r2SCAN gives the scandium germanide ScGe (space group Cmcm) an average self-force constant of Sc of 122 N/m and an average self-force constant of Ge of 126 N/m.
r²SCAN+rVV10 predicts that Ba2OBr2 (space group Ibam) has an average self-force constant of Ba of 94 N/m, an average self-force constant of O of 102 N/m and an average self-force constant of Br of 35 N/m.
r²SCAN+U predicts that the copper cobalt oxide CuCoO3 (space group R-3) has an average self-force constant of Cu of 281 N/m, an average self-force constant of Co of 458 N/m and an average self-force constant of O of 252 N/m.
r2SCAN gives the magnesium rhodium boride Mg8Rh4B (space group Fd-3m) an average self-force constant of Mg of 75 N/m, an average self-force constant of Rh of 124 N/m and an average self-force constant of B of 178 N/m.